Simulation summary

1. amorphous-phase Ga₂O₃, O atom (bonded to 3 Ga; 3.27 Å from the defect) at an O vacancy (charge 0; the missing O was bonded to 3 Ga; nearest metals Ga at 1.5 Å, Ga at 1.6 Å, Ga at 2.2 Å, Ga at 3.4 Å and Ga at 3.5 Å): r2SCAN (remark: such values missed their lab check; a learned potential made the glass) quadrupole coupling C_Q of ¹⁷O 4.76 MHz, field-gradient asymmetry η 0.53
2. the product complex of the gas-phase protolysis Ir(MeCp)(cod) + HI → Ir(cod)I + MeCpH, singlet; MeCpH: 1-methylcyclopentadiene, cod: 1,5-cyclooctadiene: PBE0-D3(BJ)//ωB97X-D3(BJ) (remark: not checked against measurements) enthalpy at 298 K relative to the separated reactants -60.1 kJ/mol
3. zinc-blende boron phosphide, Mg_B center, charge -1, no free-carrier scattering, 1e20 defects/cm³: PBEsol (partly with r2SCAN force constants) + T-matrix and Boltzmann transport (remark: the same calculation in r2SCAN missed its lab check on dopants that give free carriers) reduction of the lattice thermal conductivity at 300 K 67 %, added thermal resistivity at 300 K 4.2 m K/kW
4. tetragonal barium titanate (P4mm), La_Ba center: HSE06 (remark: the perfect host is probably unstable at 0 K; a further charge may be stable; this method missed its lab check) highest stable charge 1 e, lowest stable charge 0.00 e
5. F⁻ production by DEA to gas-phase GeHFCl with GeHCl as the neutral fragment: CCSD(T)//ωB97X-D3(BJ) (remark: not checked against measurements) thermochemical threshold energy at 0 K 0.46 eV
6. a-InGaZnO₄ (low density, 5.53 g/cc), In atom (bonded to 5 O at 2.03 to 2.26 Å), defect-free, quenched sample 7: HSE06 on r2SCAN geometries (remark: such values missed their lab check, which had only other elements; a learned potential made the glass) quadrupole coupling C_Q of ¹¹⁵In -378 MHz
7. a-GaZnO (Ga:Zn = 1:1), Zn atom (bonded to 4 O; 3.83 Å from the defect) at an O vacancy (charge 0; the missing O was bonded to 2 Ga and 1 Zn; nearest metals Zn at 1.6 Å, Ga at 1.6 Å, Ga at 2.7 Å, Zn at 3.7 Å and Ga at 3.7 Å): LAK on r2SCAN geometries (remark: such values missed their lab check; a learned potential made the glass; the sign means little, as η is near 1) quadrupole coupling C_Q of ⁶⁷Zn -19.5 MHz
8. bare (0001) surface of α-Al₂O₃, ordered monolayer of the sulfonic acid C10H5F17O3S (R-SO3H → RSO3* + H*, R = 1H,1H,2H,2H-perfluorodecyl, H* on a surface anion), 2.04 molecules per nm², 2 per cell: r2SCAN+rVV10 on rev-vdW-DF2 geometries (remark: this kind of calculation missed its lab check; such changes were mostly too negative; a surface atom has sunk, which raises the work function, and another form may be as low) change in work function on coating (the step in the vacuum level, with no band bending) 0.81 eV
9. methylated amorphous SiO2 (a model of SiOCH), with 2.8 Si-CH3 and 1.4 OH per nm², reaction O-H* + Ru(EtCp)2 → O-Ru(EtCp)* + EtCpH (Ru(EtCp)2 = bis(ethylcyclopentadienyl)ruthenium) at a full inhibitor layer of methanesulfonic acid (bound by MeSO3H + OH* → CH3SO3* + H2O; 0.7 per nm²), 1.45 nm² cell, gas at 10 Pa: transition-state theory on HSE06-D3(BJ)//r2SCAN+rVV10 (remark: not checked against measurements; one patch of a glass that a learned potential made; the slab may have a lower form; with estimated vibrations) log10 of the net rate per site in s⁻¹, ignoring competing reactions (150 °C) -23.6, log10 of the net rate per site in s⁻¹, ignoring competing reactions (250 °C) -18.8, log10 of the net rate per site in s⁻¹, ignoring competing reactions (350 °C) -15.9
10. gaseous Si(OMe)4⁺, doublet, cation of: tetramethoxysilane: ωB97X-D3(BJ) Hirshfeld charge on the Si atom 0.63 e, least positive Hirshfeld charge on one methoxo ligand -0.02 e, most positive Hirshfeld charge on one methoxo ligand 0.20 e, Hirshfeld spin population on the Si atom 0.01, lowest Hirshfeld spin population on one methoxo ligand 0.01, highest Hirshfeld spin population on one methoxo ligand 0.49
11. gaseous Ta(NEt2)2⁺, singlet, rearranged, cation of: bis(diethylamido)tantalum: ωB97M-V//ωB97X-D3(BJ) (remark: a ground state's spin is unsure; spin-contaminated) electronic energy of the triplet relative to the singlet 0.09 eV
12. H2S adsorbed on a free monolayer of WS2, coverage 0.72 per nm², intact: r2SCAN+rVV10 deformation energy of the surface 0.00 eV, deformation energy of the adsorbate 0.00 eV, interaction energy of the deformed adsorbate and surface -0.16 eV, nonlocal dispersion term of the adsorption energy -0.11 eV, zero-point energy change on adsorption 0.03 eV, highest harmonic wavenumber of the adsorbate 2696 cm-1
13. first transition state in the aqueous cleavage of the Si-N bond of Si(NH2)2(OH)-NHSiH3 (a cluster model of silicon nitride) by HF2⁻ with NH4⁺, 3 further explicit waters, etchant at 1 mol/L, its parts already together, associative path; at this point: Si-F forms: ωB97M-V/SMD//B3LYP-D4 Si-N Wiberg bond order (bond to the leaving group) 0.81, intrinsic atomic orbital charge on the central Si 1.81 e, intrinsic atomic orbital charge on the leaving N -1.18 e, Si-F Wiberg bond order (forming bond) 0.14
14. the bcc Mo(001) / 3.4 O atoms per nm² / bcc Mo(001) junction, listed from the bottom up, close-packed rows parallel: r2SCAN (remark: this method missed its lab check; an idealized interface; it has moments that may be an artifact) work of separation (at the weakest cut) 5.22 J/m²
15. β-Si3N4(0001) with 6.0 NH2 and 6.0 NH per nm², surface N atom (bonded to 2 H, and to C of the adsorbate; accepting an H bond from N; 1.5 Å above the adsorbate-free surface's top heavy atom) beside reacted butanal (turned into C4H10NO (with NH2 from the slab, on Si)), coverage 0.67 per nm²: PBEsol ΔSCF on r2SCAN+rVV10 geometries (remark: its lab check passed, but had no case like this; other products may be lower) core-level N 1s binding energy (from the vacuum level of the adsorbate-free surface, calibrated to one measured line) 403.57 eV, core-level N 1s binding-energy shift (relative to the substrate's own line) 3.01 eV
16. amorphous In-Ga-Zn oxide (In:Ga:Zn = 1:2:1), Ga atom (neighbours O at 1.85, 1.92, 1.93 and 2.03 Å; H at 1.67 Å; nearest metal Zn at 2.84 Å; 1.67 Å from the defect) at interstitial H (charge -1; as H on metal; nearest metals Ga at 1.7 Å, Zn at 1.7 Å, Ga at 2.5 Å, Zn at 2.7 Å and Ga at 3.0 Å): HSE06 on r2SCAN geometries (remark: such values missed their lab check; a learned potential made the glass; usually not the lowest form at this charge; includes a lasting rearrangement of the glass) quadrupole coupling C_Q of ⁷¹Ga -9.4 MHz, field-gradient asymmetry η 0.13
17. HfBr₄/HfSi(210) (Si termination, lattice parameters b < c < a): rev-vdW-DF2 zero-point energy change on adsorption 0.02 eV, net Bader charge on the adsorbate -0.59 e, work function change on adsorption (one adsorbate per 1.07 nm²) 0.61 eV, highest harmonic wavenumber of the adsorbate 222 cm-1
18. SrSn (Cmcm), r2SCAN structure, axes c < a < b: PBEsol + Boltzmann transport with a constant relaxation time (remark: the same calculation in r2SCAN missed its lab check on Hall coefficients for a constant mean free path; the mean Hall coefficient's sign depends on the scattering that is assumed; so anisotropic that a polycrystal's value can lie far from the mean) ordinary weak-field Hall coefficient at 295 K (negative if electron-like) (field along a) -8.05 ×10⁻¹⁰ m³/C, ordinary weak-field Hall coefficient at 295 K (negative if electron-like) (field along b) 12.6 ×10⁻¹⁰ m³/C, ordinary weak-field Hall coefficient at 295 K (negative if electron-like) (field along c) 3.58 ×10⁻¹⁰ m³/C, ordinary weak-field Hall coefficient at 295 K (negative if electron-like) (averaged over directions) 2.71 ×10⁻¹⁰ m³/C
19. adsorbed CHC on Ru(0001) with preadsorbed O at 9.8 atoms/nm², 1.02 nm² cell: rev-vdW-DF2 (remark: this method missed its lab check on clean surfaces) formation energy (against CH4(g) and H2(g)) 3.14 eV, change in adsorption energy from the clean surface (positive if weaker) 1.30 eV
20. perovskite CaTiO3 with 2 La for Ca and 2 Sc for Ti in 8 formula units, one quasi-random cell, stress-free, space group P1, pseudocubic axes a ≤ b ≤ c: PBEsol (remark: the same calculation in r2SCAN+rVV10 missed its lab check; the perovskite cell's tilts and polarity may come from its cation order; functionals disagree on how polar it is; the cell is polar, so this may be a frozen ferroelectric's response) soft-mode frequency along a 65 cm-1, soft-mode frequency along b 94 cm-1, soft-mode frequency along c 123 cm-1, soft-mode share of the ionic permittivity along a 0.61, soft-mode share of the ionic permittivity along b 0.22, soft-mode share of the ionic permittivity along c 0.07
21. antipolar orthorhombic (Pbca) Hf0.5Zr0.5O2 with Gd on 6.25% of the cation sites, Ga on 6.25% of the cation sites and compensating vacancies on 3.12% of the O sites, stress-free, one quasi-random Hf14Zr14Gd2Ga2O62 cell: r2SCAN+rVV10 volume per cation site 33.59 Å³
22. plasma-free ALD of Rh on Rh(111) with (ethylcyclopentadienyl)(1,3-cyclohexadiene)Rh(I) pulsed first, NH₃ second and H₂ third, doses: 10 Pa for 2 s then 100 Pa for 10 s then 100 Pa for 10 s, with 5 s purges, chd: 1,3-cyclohexadiene: a mean-field microkinetic model on rev-vdW-DF2 (worse than guessing on published processes) (remark: this model missed its lab check; the model has no sink for the precursor's carbon, so any that stays limits growth; the precursor may go on decomposing, so the real window may end far lower; the film may be impure) lowest temperature of the ALD window (scanned from 50 to 400 °C) 300 °C
23. a 6-atom Rh cluster on bare rutile TiO2(110), lowest form found, unreacted with the surface: r2SCAN+rVV10 (remark: this method missed its lab check; the program warned about an electronic state; depends on the slab's thickness) energy to detach one atom as an isolated adatom 1.36 eV
24. gaseous SiH2⁻, doublet, anion of: silylene: ωB97X-D3(BJ) harmonic wavenumber (mode 1 of 3 in ascending order) 974 cm-1, harmonic wavenumber (mode 2 of 3 in ascending order) 1902 cm-1, harmonic wavenumber (mode 3 of 3 in ascending order) 1912 cm-1